Computed values

cubic perovskite BaNbO3 (Pm-3m), +1% biaxial strain in the (111) plane
functional: PET-MAD-S 1.6 (machine-learned potential)
energy difference ΔE with respect to the unstrained lattice: 2.493 meV/atom
avg. in-plane stress (+ = tension): 2.876 GPa

CoSn4 (Ccce)
functional: HSE06 hybrid DFT
density of states N(E) averaged over approximately EF ± 0.2 eV: 0.256 states/eV per atom